Mg3Cr2F12 (P2_1/c); DFT-r2SCAN; volume 11.4 Å³ per atom
Au4Sb4P8IF47 (P1); HSE06+D3; volume 16.8 Å³ per atom